DFT results

rev-vdW-DF2 predicts that Mo4S3Te5 [Cm] has a volume of 22.6 Å³/atom.